Calculated properties

We ran DFT (r2SCAN) on Ag1 Ca8 Gd15 O32 in C2/m, no. 12 and found that its atomic volume is 16.3 Å³ per atom. We ran DFT (r2SCAN) on the (01-11) surface of Ti2Os in P-3m1 and found that its E_vac − EF is 4.50 eV. We ran HISS on Ag2 Be1 Se4 Si1 in I-4, no. 82 and found that its theoretical Eg (HISS) is 2.93 eV and its theoretical HISS minimum direct gap minus fundamental gap is 0.00 eV. When Ac4Be3O9 in Amm2 is calculated with HSEsol, the formation energy is -3.19 eV per atom. We ran DFT (r2SCAN) on Ba4 S9 Ta2 in P2/c, no. 13 and found that its magnetic moment is 0.00 μ_B/atom. We ran r2SCAN+U, at the ground state's structure on Ba2 H1 Lu1 O5 Zr1 in Cm, no. 8 and found that its estimated energy separation from the Ce³⁺ 5d state to the conduction band minimum is 0.45 eV. When Tb4Ga13 in Cmmm is calculated with DFT (r2SCAN), the formation energy is -0.51 eV per atom. We ran DFT (r2SCAN) on the (010) face of H1 La1 Ru1 Sn1 in Pnma, no. 62 and found that its adsorption energy of intact N2 (r²SCAN) is -0.76 eV. We ran DFT (r2SCAN) on ScPd2Zn in I4/mmm and found that its bulk modulus B is 140 GPa. When the (10-12) surface of α-MnAs in P63/mmc is calculated with DFT (r2SCAN), the E_vac − EF is 4.43 eV. When Ca4 Cu1 Li11 N16 P4 Sr4 in P1, no. 1 is calculated with r2SCAN+U, at the ground state's structure, the estimated energy separation from the Ce³⁺ 5d state to the conduction band minimum is 0.77 eV. We ran DFT (r2SCAN) on Al16 Br11 I13 P8 in P1, no. 1 and found that its atomic volume is 31.4 Å³ per atom.